Computed values

With r²SCAN+rVV10, we obtain for NbO3Tl (space group No. 227) a K_0 of 142 GPa.
With DFT (PBE), we obtain for AuGaHf (space group No. 187) a K_0 of 132 GPa.
Calculations on FeSbV (space group No. 216) (NM calculation) with r²SCAN+rVV10 yield a K_0 of 180 GPa.
Calculations on HgNa2Te (space group No. 225) with DFT (r2SCAN) yield a K_0 of 23 GPa.
Calculations on B2C2Er (space group No. 127) with DFT (PBE) yield a K_0 of 183 GPa.
With DFT (r2SCAN), we obtain for LaPO (space group P21/m) a K_0 of 77 GPa.
Calculations on AlCaSn (space group No. 194) with DFT (r2SCAN) yield a K_0 of 47 GPa.
Calculations on ordered Rb0.5K1.5NiC2 (space group No. 164) with r²SCAN+rVV10 yield a K_0 of 40 GPa.
Calculations on Ta4Zn3 (space group P6/mmm) with DFT (r2SCAN) yield a K_0 of 188 GPa.
With DFT (r2SCAN), we obtain for B2Ir3Yb (space group No. 191) a K_0 of 255 GPa.
Calculations on AgGdSb2 (space group No. 129) with DFT (r2SCAN) yield a K_0 of 69 GPa.
Calculations on Cd4GdLi4 (space group No. 139) with DFT (r2SCAN) yield a K_0 of 33 GPa.